Calculations on boron trapped by the silicon vacancy in Ti₅Si₃ (titanium silicide) [No. 193] (B next to 9 Ti) with DFT (r2SCAN) (remark: not checked against measurements) yield an Eb of interstitial B to the vacancy (no ZPE, Eb > 0 for attraction) of 1.78 eV and a binding energy Eb between the vacancy and the B interstitial (zero-point vibrations included, positive if binding is favourable) of 1.81 eV.